Calculated properties

cubic Ba₂TiNbO₆ [Fm3̄m, no. 225], Pt(Ti), 1/4 substitution
functional: HSE06
remark: doubtful: a missing or small moment may come from starting with too little spin, or none
density of states within about 0.4 eV of the Fermi level: 0.162 states/eV per atom

B1 hafnium(III) nitride, Lu(Hf), 1/27 substitution
functional: optPBE-vdW
density of states within about 0.4 eV of the Fermi level: 0.286 states/eV per atom

monoclinic TaSnS₄ [P2₁/m, no. 11], Sb(Ta), 1/4 substitution
functional: HSE06+D3(BJ)
density of states within about 0.4 eV of the Fermi level: 0.129 states/eV per atom

B8 aluminum monophosphide, Pd(Al), 1/24 substitution
functional: r2SCAN
density of states within about 0.4 eV of the Fermi level: 0.143 states/eV per atom

rhombohedral Ba₈RhAu₄ [R3̄m, no. 166], In(Au) (site 1 of 2), 1/8 substitution
functional: r2SCAN
density of states within about 0.4 eV of the Fermi level: 0.794 states/eV per atom

La2Pd4AuAl3 [P-4m2], neutral Al-on-La antisite, 40-atom cell
functional: MS-B86bl
density of states within about 0.4 eV of the Fermi level: 0.565 states/eV per atom

monoclinic Zr₂AuAl₂ [C2/m, no. 12], Pd(Au), 8.33% Pd-doped
functional: r2SCAN+SOC
density of states within about 0.4 eV of the Fermi level: 0.581 states/eV per atom

Zr2PtGeSi [C2/m]
functional: LDA
density of states within about 0.4 eV of the Fermi level: 0.482 states/eV per atom

orthorhombic TaNb₃VN₅ [Amm2, no. 38]
functional: PBEsol
density of states within about 0.4 eV of the Fermi level: 0.172 states/eV per atom

hexagonal Cr₄GeC₂P [P6̄m2, no. 187], Se(P), 1/4 substitution
functional: HSE06
density of states within about 0.4 eV of the Fermi level: 0.225 states/eV per atom
spin polarisation near the Fermi level: -4.54 %
net spin moment of the cell: 41.67 μB
largest spin moment on one atom: 2.659 μB

Ta2Nb3C2N3 [P3m1]
functional: HSE12s
density of states within about 0.4 eV of the Fermi level: 0.369 states/eV per atom

cubic TiFe₃C [Pm3̄m, no. 221]
functional: HSE06
density of states within about 0.4 eV of the Fermi level: 0.217 states/eV per atom